Calculated properties

Formula, Space group, Case, Functional, "Distance from the Ni atom to its nearest neighbour, P (charge 0) [Å]", Displacement of the Ni atom from the lattice site (charge 0) [Å], "Distance from the Ni atom to its nearest neighbour, P (charge -1) [Å]", Displacement of the Ni atom from the lattice site (charge -1) [Å], "Distance from the Ni atom to its nearest neighbour, P (charge -2) [Å]", Displacement of the Ni atom from the lattice site (charge -2) [Å]
ordered In0.25Al0.75P, P-43m, "Ni_Al, ordered phase of the alloy", hybrid DFT (HSE06), 2.30, 0.01, 2.34, 0.12, 2.33, 0.01